Simulation summary

Cs₂Sr(N₃)₄ (space group Cmcm) / r²SCAN / net moment 0.0 μB/atom